Calculated properties

Calculations on orthorhombic Zr2AlSe (space group Cmcm) with DFT (r2SCAN) (remark: metallic, and in good metals electrons carry most of the heat) yield a B/G of 1.94, a v_l of 5.45 km/s, a transverse sound velocity of 3.01 km/s, an average speed of sound of 3.36 km/s, a Debye temperature θ_D of 368 K and an amorphous limit of the lattice thermal conductivity of 0.87 W m⁻¹ K⁻¹.
Calculations on monoclinic La8Zn2Ga (space group C2/m) with DFT (r2SCAN) yield a ρλ along the worst axis of 34.6 ×10⁻¹⁶ Ω m².
With r2SCAN+rVV10, we obtain for Ca3Zn2Bi4 (space group C2/m) a number of electrons in occupied 3d states per Zn atom of 10, a band center ε_3d − E_F of occupied Zn states of -7.44 eV, a number of electrons in occupied 6s states per Bi atom of 1.9, a band center ε_6s − E_F of occupied Bi states of -10.93 eV, a number of electrons in occupied 6p states per Bi atom of 4.4 and a band center ε_6p − E_F of occupied Bi states of -2.30 eV.
With DFT (r2SCAN), we obtain for hexagonal Li2Ni12P7 (space group P-6) an incompressibility of 169 GPa.
Calculations on orthorhombic La7Pd2S2 (space group Imm2) with DFT (r2SCAN) yield a La–Pd nearest-neighbor distance of 2.93 Å and a La–S nearest-neighbor distance of 2.96 Å.
Calculations on monoclinic RaBi2O4 (space group C2/m) with r2SCAN+rVV10 yield a Bi–O nearest-neighbor distance of 2.02 Å and a Ra–O nearest-neighbor distance of 2.72 Å.
With DFT (r2SCAN), we obtain for tetragonal ScRh4Ge6 (space group I-42m) a shear modulus of elasticity of 60.3 GPa, a Young modulus of 160 GPa, a negative ratio of transverse to axial strain of 0.32, a theoretical density of 7.88 g/cm^3, a bulk modulus B of 150 GPa and an A_U of 0.53.
Calculations on tetragonal V2CrCoIr2Al2 (space group P-4m2) with r2SCAN + spin-orbit coupling yield a magnetocrystalline anisotropy K of -2.15 MJ/m³, a magnetocrystalline anisotropy (MCA) of -0.35 meV per magnetic atom and a spin-only saturation magnetization μ₀M_s of 0.11 T.
With DFT (r2SCAN), we obtain for rhombohedral Ca4MgTa3N8 (space group R-3m) an interband ε_2 at 3 eV of 5.8 and an interband ε_2 at 5 eV of 3.7.
Calculations on orthorhombic MnCr2AsO8 (space group Cmmm) with r2SCAN+U yield a ΔE_f of -1.89 eV per atom.
With DFT (r2SCAN), we obtain for Li2AgNpO6 (space group C2/m) (remark: Its Ag is formally divalent, but has no moment here. Opposed spins weren't tried, and may lie lower and have a far wider gap, so this state and its values may be false) a ΔE_f of -1.91 eV per atom.
With DFT (r2SCAN), we obtain for cubic CuMn4InSe8 (space group F-43m) (remark: metallic, and in good metals electrons carry most of the heat) a B/G of 3.41, a v_l of 4.12 km/s, a transverse sound velocity of 1.89 km/s, an average speed of sound of 2.13 km/s, a Debye temperature θ_D of 226 K and an amorphous limit of the lattice thermal conductivity of 0.56 W m⁻¹ K⁻¹.
With r2SCAN+U, we obtain for Hg3Ni3PdO8 (space group C2/m) a θ_CW of -54 K.
With DFT (r2SCAN), we obtain for tetragonal Sr2Pd4AlSn3 (space group P-4m2) a real part of the dielectric function at 633 nm of -11 and an imaginary part of the dielectric constant at a wavelength of 633 nm of 13.
With DFT (r2SCAN), we obtain for monoclinic BaCa5Au6 (space group P2/m) a Ba 5d projected DOS at the Fermi level (states/eV per Ba atom) of 1.06, a Ca 3d projected DOS at the Fermi level (states/eV per Ca atom) of 0.58 and an Au 5d projected DOS at the Fermi level (states/eV per Au atom) of 0.049.
Calculations on monoclinic RbMnInI4 (space group P2_1/m) with r2SCAN+U+rVV10 yield a number of electrons in occupied 5p states per In atom of 0.9, a number of electrons in occupied 5p states per I atom of 5.5 and an occupied I 5p band centre relative to the VBM of -1.62 eV.